Calculated properties

With DFT-r2SCAN, we obtain for monoclinic PtFeP6 [C2/m] a density ρ of 5.88 g/cm³, an energy above the lowest-energy combination of other phases of 6 meV per atom and a cohesive energy Ec of 4.35 eV per atom.